Simulation summary

* isolated Ga adatom on Al(100): r2SCAN+rVV10 (remark: this method missed its lab check on metal adatoms) adsorption energy relative to the free atom (negative = bound) -2.981 eV
* ordered Hf<sub>0.5</sub>Zr<sub>0.5</sub>O<sub>2</sub> (Pc, monoclinic), (F<sub>O</sub> + Ti<sub>Hf</sub>) complex, polar orthorhombic phase, Hf and Zr in alternate (001) planes, charge +1, on the O site with 2 Hf at 2.04 to 2.13 Å and 1 Zr at 2.17 Å, atom: F with 1 Hf at 2.11 Å, 1 Zr at 2.27 Å, 1 Ti at 2.34 Å and 5 O at 2.45 to 2.71 Å, part of the defect: PBEsol ΔSCF on r2SCAN geometries (remark: such values missed their lab check, which had only other elements) F 1s XPS chemical shift vs. F on the O site (q = +1) -0.36 eV
* gaseous MnOBr, name: bromooxomanganese: binary-encounter-Bethe (BEB) theory on Hartree-Fock orbitals with an ωB97M-V threshold (remark: not checked against measurements; its ionization threshold is unsure; spin-contaminated) Maxwellian electron-impact ionization rate coefficient at T<sub>e</sub> = 2 eV 2e-16 m³/s
* pristine anatase TiO<sub>2</sub>(101), reaction Ti(CF3COO)2* + CF3COOH(g) → Ti(CF3COO)3* + H* (on O) at a top Ti atom (originally bonded to 5 O), surface unit cell of 1.55 nm²: HSE06-D3(BJ)//r2SCAN+rVV10 (remark: not checked against measurements; a state may be metastable) ΔE<sub>uptake</sub> of the ligand -0.96 eV
* amorphous indium zinc oxide with an atomic In:Zn ratio of 1:2, O atom (bonded to 2 In and 2 Zn; 3.32 Å from the defect) at an O vacancy (charge +2; the missing O was bonded to 1 In and 3 Zn; nearest metals Zn at 2.3 Å, In at 2.4 Å, Zn at 2.8 Å, Zn at 2.9 Å and Zn at 3.0 Å): DFT (r2SCAN) (remark: not checked against measurements; a learned potential made the glass; without the cell's charged background, about 0.2 eV higher per unit of positive charge; with the core hole its sign may differ) initial-state O 1s core-level binding energy shift relative to the O average in the defect-free film 0.01 eV, ΔE<sub>B</sub>(O 1s, initial state) with respect to the same site in the defect-free cell 0.17 eV
* amorphous 3:1:1 indium-gallium-zinc oxide, Ga atom (bonded to 4 O; 3.56 Å from the defect) at an O vacancy holding one H (charge -1; as H on metal; the missing O was bonded to 4 In; nearest metals In at 2.2 Å, In at 2.3 Å, In at 2.5 Å, In at 2.6 Å and Ga at 3.5 Å): HSE06 on r2SCAN geometries (remark: such values missed their lab check; a learned potential made the glass; it may ionize in a larger cell; metals trap two of the electrons, and in HSE06 such forms are almost never as stable as charge +1; the sign means little, as η is near 1) C_Q(⁷¹Ga) 25.9 MHz
* glassy TeO<sub>2</sub>, reaction Te-O + NH3 → Te-NH2 + H-O of one molecule with one Te-O bond, single typical site: bond length 2.03 Å, Te under attack with 4 O neighbors, departing O with 2 Te neighbors and a bond angle of 123°: r2SCAN+rVV10 (remark: a learned potential made the glass; other bonds change too) zero-point shift in the energy of the molecular precursor state at the bond (free gas and empty glass as reference) 0.12 eV
* B substituting for Si, plus added H, near the SiO<sub>2</sub>/Si(001) interface in structural model 2, Si side of interface 1, d = 8.0 Å: DFT (r2SCAN) (remark: one site in one model; not checked against measurements) H binding energy at fixed charge state q = -1 (free-atom reference, positive = bound) 1.13 eV, binding energy E<sub>b</sub> with respect to a free H atom (E<sub>F</sub> at the Si VBM, E<sub>b</sub> > 0 if bound) 2.15 eV, energy required to remove H as a free atom with E<sub>F</sub> at the center of the Si bandgap 1.77 eV, E<sub>bind</sub> (isolated H atom reference, E<sub>F</sub> = E<sub>CBM</sub>(Si), > 0 if bound) 1.39 eV
* amorphous 1:1:2 indium-gallium-zinc oxide, O atom (bonded to 2 Ga and 1 Zn; 2.78 Å from the defect) at an O vacancy holding two H (charge 0; as two H on metals; the missing O was bonded to 1 Ga and 2 Zn; nearest metals Ga at 1.9 Å, Zn at 1.9 Å, Zn at 2.1 Å, Zn at 3.1 Å and Ga at 3.3 Å): DFT (r2SCAN) (remark: such values missed their lab check; a learned potential made the glass) C_Q(¹⁷O) 5.49 MHz, EFG tensor asymmetry 0.32
* copper (Cu) (Fm-3m, cubic), ordered alloy with W substituting for 1 of 16 Cu atoms, Cu<sub>15</sub>W, no net charge, symmetry Im-3m, stretched along [110], other stresses zero: DFT (r2SCAN) true stress at 8.1% elongation 4.52 GPa, true stress at 8.8% elongation 4.20 GPa, true stress at 10% elongation 3.24 GPa
* short-circuited Ru(0001)/Hf<sub>0.5</sub>Zr<sub>0.5</sub>O<sub>2</sub>(111)/Ru(0001) capacitor with a polar Pca2_1 film, 6 cation planes thick, ordered alloy, hcp Ru strained to fit the film, abrupt single-domain model, polarization counted from cubic fluorite, with Mg in place of all the outermost cations and 1 O removed for each outermost cation at its top interface, at the top electrode: LDA on r2SCAN+rVV10 geometries (remark: the same calculation in r2SCAN+rVV10 missed its lab check; includes any change in the interface's bonding) Φ<sub>n</sub>(P away from electrode) − Φ<sub>n</sub>(P toward electrode) 0.56 eV
* amorphous indium gallium oxide with an atomic In:Ga ratio of 3:1, H atom (neighbours In at 1.82 Å (which has 5 O), In at 1.94 Å (5 O); nearest O at 2.36 and 2.54 Å) at interstitial H (charge -1; as H on metal; nearest metals In at 1.8 Å, In at 1.9 Å, Ga at 2.8 Å, In at 3.1 Å and In at 3.4 Å): DFT (r2SCAN) (remark: such values missed their lab check, which had only other elements; a learned potential made the glass; usually not the lowest form at this charge) ²H C_Q 0.076 MHz, EFG tensor asymmetry 0.06